Q: What does TASK give for a Se vacancy near the interface of h-BN on monolayer WSe2 (1.6 Å inside the WSe2 monolayer, measured from interface 1) (remark: one site in one model; shallow levels aren't counted; includes a wider rearrangement of the stack)?
A: The charge state of lowest formation energy for EF at the WSe2 monolayer VBM is 0.00 e and the thermodynamically stable charge state q at EF = Ec of monolayer WSe2 is -1 e.

Q: What does HSE06+D3(BJ) give for an O vacancy near the interface of amorphous Al2O3 on monolayer WSe2 (2.5 Å into the amorphous Al2O3 from interface 2, at a site bonded to 3 Al) (remark: one site in one model; shallow levels aren't counted; a lower structure may be missing)?
A: The charge state of lowest formation energy for EF at the WSe2 monolayer VBM is 2 e and the thermodynamically stable charge state q at EF = Ec of monolayer WSe2 is 0.00 e.